{"compound": "C8H18F6O6P2S2", "space_group": "R-3m, rhombohedral", "method": "r2SCAN+rVV10", "carbon 2p occupation number per atom": 3.0, "centroid of the occupied C 2p PDOS (E_VBM = 0) [eV]": -4.57, "hydrogen 1s occupation number per atom": 0.6, "centroid of the occupied H 1s PDOS (E_VBM = 0) [eV]": -4.50, "phosphorus 3p occupation number per atom": 2.1, "centroid of the occupied P 3p PDOS (E_VBM = 0) [eV]": -4.17}
{"compound": "Ti7Rh4Ir2B8", "space_group": "Pm, monoclinic", "method": "r²SCAN", "titanium 3d occupation number per atom": 2.8, "EF-referenced center of mass of the occupied Ti 3d partial DOS [eV]": -2.85, "rhodium 4d occupation number per atom": 8.2, "EF-referenced center of mass of the occupied Rh 4d partial DOS [eV]": -3.67, "iridium 5d occupation number per atom": 7.8, "EF-referenced center of mass of the occupied Ir 5d partial DOS [eV]": -4.03}
{"compound": "Ag5GeO4", "space_group": "P21/c, monoclinic", "method": "r²SCAN", "silver 4d occupation number per atom": 9.8, "centroid of the occupied Ag 4d PDOS (E_VBM = 0) [eV]": -2.78, "germanium 4s occupation number per atom": 0.5, "centroid of the occupied Ge 4s PDOS (E_VBM = 0) [eV]": -7.63, "germanium 4p occupation number per atom": 1.0, "centroid of the occupied Ge 4p PDOS (E_VBM = 0) [eV]": -4.82}
{"compound": "C15H11NO4", "space_group": "P-1", "method": "r2SCAN+rVV10", "carbon 2p occupation number per atom": 2.7, "centroid of the occupied C 2p PDOS (E_VBM = 0) [eV]": -5.25, "hydrogen 1s occupation number per atom": 0.7, "centroid of the occupied H 1s PDOS (E_VBM = 0) [eV]": -6.06, "oxygen 2p occupation number per atom": 4.6, "centroid of the occupied O 2p PDOS (E_VBM = 0) [eV]": -4.36}
{"compound": "Ba2Pt6AlSi", "space_group": "R-3m, rhombohedral", "method": "r²SCAN", "barium 5p occupation number per atom": 6.0, "EF-referenced center of mass of the occupied Ba 5p partial DOS [eV]": -13.54, "platinum 5d occupation number per atom": 9.2, "EF-referenced center of mass of the occupied Pt 5d partial DOS [eV]": -3.26, "aluminum 3p occupation number per atom": 2.4, "EF-referenced center of mass of the occupied Al 3p partial DOS [eV]": -3.36}
{"compound": "Mg5Au4Bi", "space_group": "P4/mmm, tetragonal", "method": "r²SCAN", "gold 5d occupation number per atom": 9.8, "EF-referenced center of mass of the occupied Au 5d partial DOS [eV]": -5.10, "bismuth 6s occupation number per atom": 1.9, "EF-referenced center of mass of the occupied Bi 6s partial DOS [eV]": -11.13, "bismuth 6p occupation number per atom": 3.8, "EF-referenced center of mass of the occupied Bi 6p partial DOS [eV]": -3.10}
{"compound": "Ca2PtAu3Sn4", "space_group": "P-4m2, tetragonal", "method": "r²SCAN", "tin 5p occupation number per atom": 3.1, "EF-referenced center of mass of the occupied Sn 5p partial DOS [eV]": -3.31}
{"compound": "CoSn4", "space_group": "Fdd2, orthorhombic", "method": "r²SCAN", "cobalt 3d occupation number per atom": 8.1, "EF-referenced center of mass of the occupied Co 3d partial DOS [eV]": -1.45, "tin 5s occupation number per atom": 1.6, "EF-referenced center of mass of the occupied Sn 5s partial DOS [eV]": -6.88, "tin 5p occupation number per atom": 2.4, "EF-referenced center of mass of the occupied Sn 5p partial DOS [eV]": -3.00}
{"compound": "Tl2PuBr2Cl4", "space_group": "C2/m, monoclinic", "method": "r2SCAN+U", "bromine 4p occupation number per atom": 5.3, "centroid of the occupied Br 4p PDOS (E_VBM = 0) [eV]": -1.04, "chlorine 3p occupation number per atom": 5.3, "centroid of the occupied Cl 3p PDOS (E_VBM = 0) [eV]": -1.71}
{"compound": "Rb2Th(BO3)2", "space_group": "R-3m, rhombohedral", "method": "r²SCAN", "boron 2p occupation number per atom": 1.0, "centroid of the occupied B 2p PDOS (E_VBM = 0) [eV]": -4.09, "oxygen 2p occupation number per atom": 4.9, "centroid of the occupied O 2p PDOS (E_VBM = 0) [eV]": -2.49}
{"compound": "MgTaIr2", "space_group": "Pmmm, orthorhombic", "method": "r²SCAN", "tantalum 5d occupation number per atom": 3.9, "EF-referenced center of mass of the occupied Ta 5d partial DOS [eV]": -3.93, "iridium 5d occupation number per atom": 8.1, "EF-referenced center of mass of the occupied Ir 5d partial DOS [eV]": -3.45}
{"compound": "SrMn4F12", "space_group": "Im-3m, cubic", "method": "r2SCAN+U", "manganese 3d occupation number per atom": 4.9, "EF-referenced center of mass of the occupied Mn 3d partial DOS [eV]": -3.42, "fluorine 2p occupation number per atom": 5.7, "EF-referenced center of mass of the occupied F 2p partial DOS [eV]": -4.87}
{"compound": "C12H22F3OP", "space_group": "Cc", "method": "r2SCAN+rVV10", "carbon 2p occupation number per atom": 2.9, "centroid of the occupied C 2p PDOS (E_VBM = 0) [eV]": -4.92, "hydrogen 1s occupation number per atom": 0.6, "centroid of the occupied H 1s PDOS (E_VBM = 0) [eV]": -4.96, "phosphorus 3p occupation number per atom": 2.2, "centroid of the occupied P 3p PDOS (E_VBM = 0) [eV]": -5.02}
{"compound": "Ba3In2Ga4", "space_group": "P3m1, trigonal", "method": "r²SCAN", "barium 5p occupation number per atom": 6.0, "EF-referenced center of mass of the occupied Ba 5p partial DOS [eV]": -13.84, "indium 5s occupation number per atom": 1.1, "EF-referenced center of mass of the occupied In 5s partial DOS [eV]": -5.73, "indium 5p occupation number per atom": 2.5, "EF-referenced center of mass of the occupied In 5p partial DOS [eV]": -2.04}
{"compound": "C16H13ClO3", "space_group": "P-1, triclinic", "method": "r2SCAN+rVV10", "carbon 2p occupation number per atom": 2.7, "centroid of the occupied C 2p PDOS (E_VBM = 0) [eV]": -5.41, "hydrogen 1s occupation number per atom": 0.7, "centroid of the occupied H 1s PDOS (E_VBM = 0) [eV]": -5.99, "oxygen 2p occupation number per atom": 4.4, "centroid of the occupied O 2p PDOS (E_VBM = 0) [eV]": -4.42}
{"compound": "Hf2Ti4In2N", "space_group": "I4/mmm", "method": "r²SCAN", "hafnium 5d occupation number per atom": 3.0, "EF-referenced center of mass of the occupied Hf 5d partial DOS [eV]": -1.83, "titanium 3d occupation number per atom": 2.8, "EF-referenced center of mass of the occupied Ti 3d partial DOS [eV]": -1.38, "indium 5s occupation number per atom": 1.1, "EF-referenced center of mass of the occupied In 5s partial DOS [eV]": -6.42}